| Crystal | Case | Functional | Shortest Ni-Si distance (adsorbate Ni, surface Si) [Å] | Shortest C-Si distance (adsorbate C, surface Si) [Å] | Longest Ni-C bond length in the adsorbate [Å] | Longest carbon-carbon bond length in the adsorbate [Å] |
|---|---|---|---|---|---|---|
| Ni(CH2CHCH2)Cp adsorbed on Ni/Si-terminated NiSi(111) precovered with 2.6 H per nm² | in-plane cell area 1.16 nm² | rev-vdW-DF2 | 2.31 | 1.93 | 2.23 | 1.50 |